[PBE0@PBE] S4SeZn5 [Imm2]: calculated direct gap Eg,dir = 3.647 eV
[r2SCAN meta-GGA] BiBr2P2V [Pm], two-dimensional (2D) nanosheet, 1-layer (remark: doubtful): electron work function = 5.89 eV
[PET-OMat-S (machine-learned potential)] BiHfPd [I4mm], neutral Hf on the Bi site (Hf(Bi)), 27-atom supercell, referenced to the pure elements: defect formation enthalpy ΔHf = -0.59 eV
[DFT (PBEsol)] c-titanium disulfide, (001)-oriented surface, 9.8 Å thick film: ionization potential = 5.96 eV